Calculated properties

Formula  Case  Functional  Remark  W-W bond length (min) [Å]  Longest W-W bond distance [Å]  Substrate–adsorbate bond distance d(W–F) [Å]  Substrate–adsorbate bond distance d(W–Mo) [Å]
bare W(110)  surface W atom (bonded to 10 W, and to F and Mo of the adsorbate; level with the adsorbate-free surface's top heavy atom; one of 2 alike) beside the adsorbed product of the step MoF6 → MoF5* + F*, coverage 0.88 per nm²  r2SCAN+rVV10  the product may have lower forms  2.69  3.38  2.12  2.66